Computed values

cubic NaLi3HfS4 in P-43m by DFT (r2SCAN) => volumetric mass density 2.655 g/cm³, mean distance to the closest neighbouring atom 2.475 Å, a-axis length 6.029 Å, mean separation ⟨d⟩ between lithium and its 4 closest neighbors 2.538 Å
trigonal CaZn7O8 in P3m1 by rigid-ion Morse (force field) => volume per atom 12.3 Å^3/atom
orthorhombic Bi2O2S in Pnnm, +1% strain along the [001] axis, no transverse cell relaxation by DFT (r2SCAN) (remark: without LO-TO splitting) => highest phonon wavenumber at q = 0 (without LO–TO splitting) 543 cm⁻¹
hexagonal Cs2AgAuTe2 in P-6m2 by DFT-PBEsol => single-crystal elastic constant C44 11.70 GPa, νH 0.287, longitudinal sound speed in the polycrystalline material 2.753 km/s, polycrystalline shear wave velocity 1.504 km/s, Debye temperature from elastic constants 151.6 K
rhombohedral LiNbSO6 in R3 by PET-OMat-S (machine-learned potential) => Hill shear modulus 124.3 GPa, VRH-averaged elastic modulus E 291.6 GPa, single-crystal elastic constant C11 308.8 GPa, single-crystal elastic constant C12 25.47 GPa, single-crystal elastic constant C13 91.67 GPa, single-crystal elastic constant C33 308.6 GPa
monoclinic NiCu2Sn4 in C2/m, +2% strain along the [001] axis, no transverse cell relaxation by DFT (r2SCAN) => lowest zone-centre optic mode frequency (negative when imaginary) 71.54 cm⁻¹
orthorhombic SrAuZn in Imma, at the lattice parameters of SrRhZn by DFT (r2SCAN) => DOS within ~0.2 eV of EF 0.525 states/eV per atom, ħω_p (directional average) 5.788 eV, ρ × λ (directional average) 10.50 10⁻¹⁶ Ω m²
AlB2-type NbB2 by DFT (r2SCAN) (remark: without LO-TO splitting) => highest phonon wavenumber at q = 0 (without LO–TO splitting) 796 cm⁻¹
tetragonal SnSi2Ge3 in I-4m2 by PET-OMat-S (machine-learned potential) => volume per atom 24.4 Å^3/atom
tetragonal LaMg2Zn2 in I4/mmm by DFT (r2SCAN) => heat of formation -0.26 eV/atom
tetragonal Mg2ScZrAu2Cu2 in P-4m2, at the lattice parameters of Mg2ScZrAu2Ag2 by rSCAN => DOS within ~0.2 eV of EF 0.591 states/eV per atom
HfGe5N8 in I-4 by DFT (r2SCAN) => static dielectric constant 13.7
rhombohedral HgCd4SSe4 in R3m, at the lattice parameters of HgZn4SSe4 by PET-OMAD-S (machine-learned potential) => lowest zone-centre optic mode frequency (negative when imaginary) -34.12 cm⁻¹
tetragonal TiTaGe2As2 in P4mm by hybrid DFT (HSE06) => DOS within ~0.4 eV of EF 0.213 states/eV per atom
tetragonal NaYW2O8 in I-4 by DFT (r2SCAN) => heat of formation -2.75 eV/atom
tetragonal Ti3Cu4 in I4/mmm, under biaxial strain of +1% in the (001) plane by DFT-PBEsol => calculated energy gap 0.00 eV